triclinic WLiNa3O5 (No. 2)
functional: DFT (r2SCAN)
lattice thermal conductivity along a at 300 K by the Boltzmann equation in r2SCAN: 2.79 W/(m K)
lattice thermal conductivity along b at 300 K by the Boltzmann equation in r2SCAN: 2.62 W/(m K)
lattice thermal conductivity along c at 300 K by the Boltzmann equation in r2SCAN: 2.08 W/(m K)
free path beyond which half of the heat is carried at 300 K by the Boltzmann equation in r2SCAN: 18.9 nm
mean lattice thermal conductivity with one isotope of each element at 300 K by the Boltzmann equation in r2SCAN: 2.54 W/(m K)
share of the heat-carrying phonons' scattering that is by four-phonon collisions at 300 K by the Boltzmann equation in r2SCAN: 8.4 %

monoclinic Ir3Ba2O8 (No. 12)
functional: DFT (r2SCAN)
calculated least direct gap: 0.28 eV

rhombohedral BiSnZnAs (No. 160)
functional: r2SCAN+rVV10
shear modulus: 14 GPa
Young's modulus: 39 GPa

cubic OsSe2 (osmium diselenide) (No. 205), (201) surface
functional: DFT (r2SCAN)
surface energy: 1.53 J/m²

crednerite (MnCuO2)
functional: r2SCAN+U, from the elastic constants
longitudinal sound speed of a polycrystal: 5.87 km/s
shear sound speed of a polycrystal: 2.85 km/s
Debye temperature from the elastic constants: 399 K

hexagonal YLiGe (No. 189)
functional: DFT (r2SCAN)
volume: 20.5 Å³ per atom

Li2Co3O6 (Cc)
functional: r2SCAN+U+rVV10
shear modulus: 63 GPa
Young's modulus: 163 GPa

RaGe6N8 (Imm2)
functional: DFT (r2SCAN)
shear modulus: 81 GPa
Young's modulus: 201 GPa

cubic Co3W3N (No. 227)
functional: r2SCAN+DMFT at 600 K with a fixed double counting
remark: with mostly assumed scattering
paramagnet's power factor at 600 K by DMFT: 0.0 μW/(cm K²)
paramagnet's electronic thermal conductivity at 600 K by DMFT: 20.7 W/(m K)

tetragonal Co4Fe5 (No. 139)
functional: DFT (r2SCAN)
density: 8.34 g/cm³
energy above competing phases: 53 meV/atom
cohesive energy: 4.84 eV/atom
states at Fermi level: 0.43 per eV per atom

orthorhombic SnZrO4 (No. 65)
functional: r2SCANh
formation energy: -2.78 eV per atom

cubic PtTi3 (No. 223), (221) surface
functional: DFT (r2SCAN)
surface energy: 2.27 J/m²

orthorhombic AlEr3C3 (No. 51)
functional: r2SCAN with the coupling to phonons
Sommerfeld coefficient γ in r2SCAN: 5.93 mJ/(mol K²)

rhombohedral Mn3LiI8 (No. 166)
functional: r2SCAN+rVV10
formation energy: -0.82 eV per atom

tetragonal Ni4Fe5 (No. 139)
functional: DFT (r2SCAN)
bulk modulus: 191 GPa

Cu3SbSe4 (I-42m)
functional: r2SCAN+rVV10
magnetic moment: 0.00 μB per atom

TaSb3O8 (Pc)
functional: DFT (r2SCAN)
magnetic moment: 0.00 μB per atom

GaN (gallium nitride)
functional: hybrid DFT (HSE06)
calculated band gap: 3.24 eV
expt.: band gap = 3.39 eV (wurtzite, 298 K)

triclinic MgCu2Li2Si4O12 (No. 2)
functional: r2SCAN+U
magnetic moment: 0.00 μB per atom

rhombohedral perovskite lanthanum aluminate
functional: MPB, on r2SCAN with the gap of HSE06
shortest wavelength at which a waveguide's dispersion is anomalous: 526 nm

rhombohedral Hf4UN5 (No. 166)
functional: DFT (r2SCAN)
shear modulus: 159 GPa
Young's modulus: 395 GPa

Li2MgGeTe4 (I-4), (112) surface
functional: r2SCAN+rVV10
surface energy: 0.49 J/m²

monoclinic Mg2SbN3 (No. 12), temperature: 300, grain: 20
functional: DFT (r2SCAN)
lattice thermal conductivity along c at 300 K by the Boltzmann equation in r2SCAN: 13.23 W/(m K)

orthorhombic ZnSnN2 (Pna21)
functional: DFT (r2SCAN)
density: 6.52 g/cm³
energy above competing phases: -69 meV/atom
cohesive energy: 3.64 eV/atom

monoclinic Mg2Si2As3P (No. 5)
functional: DFT (r2SCAN)
formation energy: -0.45 eV per atom

brownmillerite In2Sr2O5 (No. 46)
functional: r2SCAN, of the electrons alone, at long wavelengths
birefringence: 0.039
refractive index: 1.965

orthorhombic Ag2IrSc3 (No. 65)
functional: DFT (r2SCAN)
shear modulus: 37 GPa
Young's modulus: 99 GPa

AuInO2 (P63/mmc)
functional: DFT (r2SCAN)
calculated least direct gap: 1.38 eV

trigonal TaTiN (No. 156)
functional: Ziman's formula (on r2SCAN's electron-phonon coupling, with PBEsol's spin-orbit correction)
rise of the phonon-limited resistivity with temperature at 300 K in r2SCAN, with any correction for spin-orbit coupling: 0.436 % per K

orthorhombic Th2Se3 (thorium sesquiselenide) (No. 62)
functional: DFT (r2SCAN)
remark: the magnetic order is undecided
largest atomic moment: 0.05 μB
magnetisation: 0.02 T
size of the spin polarisation at Fermi level: 28 %

tetragonal BiAg2Ba5 (No. 140), (102) surface
functional: DFT (r2SCAN)
surface energy: 0.40 J/m²

monoclinic FeTi2O10P2 (No. 14)
functional: Boltzmann equation in r2SCAN+U
remark: without scattering by spins
ratio of the best direction's lattice thermal conductivity to the worst's at 300 K by the Boltzmann equation in r2SCAN+U: 1.53
lattice thermal conductivity in its worst direction at 300 K by the Boltzmann equation in r2SCAN+U: 2.87 W/(m K)
mean lattice thermal conductivity at 300 K by the Boltzmann equation in r2SCAN+U: 3.68 W/(m K)
mean lattice thermal conductivity in r2SCAN+U at 300 K in grains of 50 nm: 2.7 W/(m K)